DFT results

[r2SCAN+U] Ba2FeRuO6 [Fm-3m]: net spin moment = 0.00 μ_B/atom
[r2SCAN] AgFeTiS4 [Imma]: net spin moment = 0.00 μ_B/atom
[PBE] bismuth oxyfluoride [P3121]: net spin moment = 0.00 μ_B/atom
[PBE] inverse Heusler RhFe2Si: net spin moment = 1.23 μ_B/atom
[r2SCAN] FeCoIr2 [P4mm] (remark: the magnetic order is undecided): net spin moment = 1.31 μ_B/atom
[r2SCAN+U+rVV10] titanium tribromide [Cmcm] (remark: the magnetic order is undecided): net spin moment = 0.25 μ_B/atom
[r2SCAN+rVV10] Li11Bi2I5 [R3m]: net spin moment = 0.00 μ_B/atom
[r2SCAN] AlNb2Ti [I4/mmm]: net spin moment = 0.00 μ_B/atom
[r2SCAN+rVV10] CuAgCs2Br6 [Fm-3m]: net spin moment = 0.00 μ_B/atom
[PBE] sodium iron arsenide [P4/nmm]: net spin moment = 0.00 μ_B/atom
[r2SCAN] Cr2B [Fddd]: net spin moment = 0.00 μ_B/atom
[r2SCAN+rVV10] Hg2P2Se6 [R-3]: net spin moment = 0.00 μ_B/atom
[PBE] thorium dioxide [P4/nmm]: net spin moment = 0.00 μ_B/atom
[optB86b-vdW] SiF4 [I-43m]: net spin moment = 0.00 μ_B/atom
[PBE] chalcopyrite lithium gallium selenide: net spin moment = 0.00 μ_B/atom
[r2SCAN] Pb2Pd3S2 [Imma]: net spin moment = 0.00 μ_B/atom
[r2SCAN] MgAgGa [Pnma]: net spin moment = 0.00 μ_B/atom
[r2SCANh] LaLiOSe [P4/nmm]: net spin moment = 0.00 μ_B/atom
[r2SCAN] NpUSe5 [Pmmn] (remark: the magnetic order is undecided): net spin moment = 0.83 μ_B/atom
[r2SCAN] Mn2Pa3 [P-1]: net spin moment = 0.26 μ_B/atom
[PBE] VB4 [Immm]: net spin moment = 0.00 μ_B/atom
[r2SCAN+rVV10] CrYBr [P-3m1]: net spin moment = 0.00 μ_B/atom
[r2SCAN] BaAgF4 [Cmc21]: net spin moment = 0.00 μ_B/atom
[r2SCAN+D4] PI4Br [R3m]: net spin moment = 0.00 μ_B/atom